Calculated properties

crystal, symmetry, functional, remark, result
MoBr3, "R-3c, #167", PBE0, not the ground state; without LO-TO splitting, top optical phonon 220 cm⁻¹
CuGaBr4, C2, PBEsol+D3(BJ), -, volume 26.2 Å³ per atom